DFT results

Q: What does r2SCAN give for GaZr4P2Te4 (space group P2/m)?
A: The E_form is -1.15 eV/atom.

Task: estimate the r2SCAN result for a (100) slab of ordered NaBa1.5Ca2.5B3N6 (space group P2/m) (remark: may be polar).
Answer: specific surface energy 1.10 J m⁻²

Q: What does r2SCAN+rVV10 give for NaSnP (space group R-3m)?
A: The mass density is 3.82 g cm⁻³, the decomposition energy ΔEd (compound minus competing phases) is 10 meV atom⁻¹ and the cohesive energy of the solid is 3.10 eV/atom.

Q: What does r2SCAN+rVV10 give for a (111) slab of CoGaAl2 (space group P42/mnm) (no spin)?
A: The electron work function is 4.50 eV.

Task: estimate the r2SCAN+rVV10 result for a (100) slab of Sr4LaBiTe4 (space group I4/m).
Answer: specific surface energy 0.58 J m⁻²

Q: What does r2SCAN+U (on a learned potential's structures, which DFT didn't relax again where its forces were small, with any size correction from that potential's own relaxations) give for CaMnO2 (space group R-3m) (ion: H, by: interstitial, directions: 1)?
A: The hydrogen interstitial migration energy along the most favorable pathway is 0.48 eV.

Q: What does r2SCAN give for Zr3AlGe2Si3 (space group Cmcm)?
A: The calculated band gap is 0.00 eV.

Task: estimate the r2SCAN result for La5Si4 (space group Pnma).
Answer: average surface energy γ_avg of the Wulff particle 0.95 J m⁻², flatness of the crystal's equilibrium form 1.06, elongation of the equilibrium morphology 1.01, Wulff shape sphericity Ψ 0.96 and nanoparticle formation energy (size 5 nm) -0.554 eV/atom